DFT results

When Co2Al3 in P-3m1 is calculated with r2SCAN (remark: the magnetic order is undecided), the largest atomic magnetic moment is 0.54 μB, the μ0M is 0.18 T, the magnitude of the spin polarization at the Fermi level is 35 % and the magnetic energy difference ΔE = E_other − EFM (lowest-energy other order) is 3 meV per magnetic atom. When the chromium zirconium telluride CrZr₂₇Te₂₆ in No. 38 is calculated with r2SCAN, the largest atomic magnetic moment is 4.00 μB, the μ0M is 0.06 T, the magnitude of the spin polarization at the Fermi level is 26 % and the magnetic energy difference ΔE = E_other − EFM (lowest-energy other order) is 9 meV per magnetic atom. We ran r2SCAN on the magnesium cadmium zinc oxide Mg₇CdZn₅₆O₆₄ in No. 8 and found that its volume is 11.9 A^3/atom. When ordered CaHg₀.₅Zn₀.₅S₂(110) in No. 121 is calculated with r2SCAN, the γ_surf is 0.46 J m-2. When the Ca-Y-Cu compound CaYCu in No. 63 is calculated with r2SCAN+rVV10, the calculated band-gap energy is 0.00 eV. When LaMg2Ni9 in R-3m is calculated with r2SCAN, the magnetic moment per atom is 0.27 μB/atom. We ran r2SCAN on Y₅Si₂As₂(100) in No. 64 and found that its work function Φ is 3.79 eV. When ordered BeSnAs₁.₅P₀.₅ in No. 5 is calculated with r2SCAN, the electronic part of the relative permittivity at the r²SCAN level is 11.05. When hexagonal Pd2Ge in P-62m is calculated with r2SCAN, the B0 is 168 GPa. When the gadolinium lutetium chromium oxide Gd₈Lu₇CrO₂₄ in No. 2 is calculated with r2SCAN (remark: the magnetic order is undecided), the largest atomic magnetic moment is 6.85 μB, the μ0M is 0.24 T and the magnetic energy difference ΔE = E_other − EFM (lowest-energy other order) is -3 meV per magnetic atom. We ran r2SCAN on an interstitial O atom in Mn5Si3-type Y₅Si₃ and found that its binding energy for single-O insertion is 6.23 eV, its relaxation volume of one O interstitial is -7.8 Å3 and its change in total cell magnetisation on addition of one oxygen atom is 0.00 μB. We ran r2SCAN+rVV10 on Zr₂PSe₂ in No. 166 and found that its volumetric mass density is 5.49 g cm⁻³, its energy relative to competing phases is 5 meV atom⁻¹, its energy of cohesion is 5.74 eV per atom and its density of states at the Fermi level is 0.30 per eV per atom. When the (010) surface plane of Ca-Ir compound Ca₃Ir in No. 62 is calculated with r2SCAN, the work function Φ is 2.75 eV. When the (201) surface plane of Hf-Ni-Ga compound Hf₄NiGa in No. 124 is calculated with r2SCAN, the γ_surf is 2.11 J m-2. When the (100) surface plane of strontium nickel antimonide SrNi₁₀Sb₆ in No. 62 is calculated with r2SCAN, the hydrogen adsorption energy calculated with the r²SCAN functional is -0.559 eV. When the (012) surface plane of Ti-W compound TiW₃ in No. 71 is calculated with r2SCAN, the γ_surf is 3.52 J m-2. When the (111) surface plane of Ca-Pt-Ag compound Ca₆PtAg₅ in No. 65 is calculated with r2SCAN (remark: perhaps lowered by a distortion), the γ_surf is 0.66 J m-2. We ran r2SCAN on antiperovskite CuNi₃N(100) and found that its hydrogen adsorption energy calculated with the r²SCAN functional is -0.74 eV. When the barium copper telluride BaCu₂Te₂ in No. 62 is calculated with HSE06 with spin-orbit coupling where it matters, averaged at 300 K, over all directions, the avg. mh* at the HSE06 level is 0.45 m_e. We ran r2SCAN on the zirconium thallium carbide Zr₃TlC in No. 63 and found that its elastic shear modulus is 80 GPa and its Young modulus is 200 GPa. When Ga₈Mg₁₆CuAg₇Te₃₂ in No. 121 is calculated with HSEsol, the calculated Eg (with SOC) is 1.85 eV, the volumetric mass density is 4.86 g cm⁻³ and the energy relative to competing phases is 15 meV atom⁻¹. When the (310) surface plane of Y-Rh-In compound Y₂Rh₂In in No. 127 is calculated with r2SCAN, the γ_surf is 1.27 J m-2. We ran r2SCAN on Ga₄Ge₂O₉HF₃ in No. 7 and found that its magnetic moment per atom is 0.00 μB/atom. We ran r2SCAN on the (001) surface of CaB4 in P4/mbm and found that its work function Φ is 2.87 eV. When CuAl2-type dimanganese boride(001) is calculated with r2SCAN, the γ_surf is 2.80 J m-2. We ran r2SCAN on interstitial H in Sc3MoN4 in P2/c and found that its binding energy for single-H insertion is -1.74 eV, its relaxation volume of one H interstitial is 3.5 Å3 and its change in total cell magnetisation on addition of one hydrogen atom is 1 μB. When terbium titanate (Tb₂Ti₂O₇) in No. 227 is calculated with HSEsol (remark: 4f moments left out), the magnetic moment per atom is 0.00 μB/atom. When Ga27As25N2 in P1 is calculated with r2SCAN, the volume is 21.7 A^3/atom. When the (30-31) surface plane of copper germanide Cu₇Ge in No. 187 is calculated with r2SCAN, the γ_surf is 1.43 J m-2. We ran r2SCAN on the (114) surface plane of La-Tl-In compound La₂TlIn in No. 123 and found that its work function Φ is 2.89 eV. We ran HSE06 on the manganese tantalum niobium oxide MnTaNbO₆ in No. 18 and found that its largest atomic magnetic moment is 4.24 μB, its μ0M is 0.00 T and its magnetic energy difference ΔE = E_other − EFM (lowest-energy other order) is -5 meV per magnetic atom. We ran r2SCAN on the Tb-Ir-Hg compound Tb₂Ir₂Hg in No. 15 (remark: 4f moments left out) and found that its magnetic moment per atom is 0.00 μB/atom.